Simulation summary

r2SCAN molecular dynamics gives one impact of a neutral 5 eV H atom on Si(100)-(2×1), with one Br on each dimer atom (incident along the normal, aimed at a point 0.1 Å from the highest Si atom, on a line that passes 0.77 Å from Br 2.1 Å above the top and 0.10 Å from Si at the top, slab at 0 K, depths below the host's highest atom, negative above it) (remark: the total energy wasn't well conserved; one trajectory, not a mean) a kinetic energy carried by the projectile 13.3 fs into the trajectory of 4.53 eV, a kinetic energy carried by the projectile 15.5 fs into the trajectory of 2.65 eV, a kinetic energy carried by the projectile 16.2 fs into the trajectory of 0.79 eV, a kinetic energy carried by the projectile 41.7 fs into the trajectory of 4.29 eV, a kinetic energy carried by the projectile 74.4 fs into the trajectory of 3.59 eV and a kinetic energy carried by the projectile 108.9 fs into the trajectory of 2.26 eV.